Calculated properties

Formula	Symmetry	Case	Functional	Remark	Result
aqueous conversion of [Fe(HCO3)(OH)(H2O)4]⁺ (octahedral, sextet, ligand bound by 1 O, protonated at O) to [Fe(HCO3)(OH)(H2O)3]⁺ (octahedral, sextet, ligand bound by 2 O, protonated at O)	-	balanced by liquid water; ligand, in any protonation state: carbonate	ωB97M-V/SMD//B3LYP-D4 with no outer waters	not checked against measurements	standard Gibbs free energy change at 25 °C 4.2 kJ mol⁻¹
isolated slab with 6 metal-atom layers built from bulk ferroelectric Pca21 Hf₀.₅Zr₀.₅O₂ in the (010) orientation	-	polar axis c, Hf and Zr in alternate planes, at +3% biaxial strain, bare	r2SCAN+rVV10	not checked against measurements	average bond length in cation layer 1 from the surface (averaged over both surfaces) 2.079 angstrom; average bond length in cation layer 2 from the surface (averaged over both surfaces) 2.159 angstrom; average bond length in cation layer 3 from the surface (averaged over both surfaces) 2.162 angstrom
monoclinic HfO2	P21/c	Si on Hf's site, net spin 1 μB at charge -1 and 0 μB at charge -2	r²SCAN	such values missed their lab check	Franck–Condon energy EFC in final charge state -1, from the ground-state geometry of initial charge state -2 1.12 eV; Huang-Rhys parameter for charge state -1, from the relaxed geometry of charge state -2 22; effective vibrational energy ħΩ of the charge -1 state along the -1/-2 configuration coordinate 46 meV; Franck–Condon energy EFC in final charge state -2, from the ground-state geometry of initial charge state -1 0.85 eV; Huang-Rhys parameter for charge state -2, from the relaxed geometry of charge state -1 18; effective vibrational energy ħΩ of the charge -2 state along the -1/-2 configuration coordinate 39 meV
a-Ga-Zn-O (cation ratio Ga:Zn = 1:5)	-	Zn atom (bonded to 4 O; 3.90 Å from the defect) at an O vacancy holding one H (charge -1; as H on metal; the missing O was bonded to 4 Zn; nearest metals Zn at 1.7 Å, Zn at 2.1 Å, Zn at 2.2 Å, Zn at 2.7 Å and Ga at 3.1 Å)	HSE06 on r2SCAN geometries	such values missed their lab check; a learned potential made the glass; it may ionize in a larger cell; metals trap two of the electrons, and in HSE06 such forms are almost never as stable as charge +1	nuclear quadrupole coupling constant C_Q of ⁶⁷Zn -15.5 MHz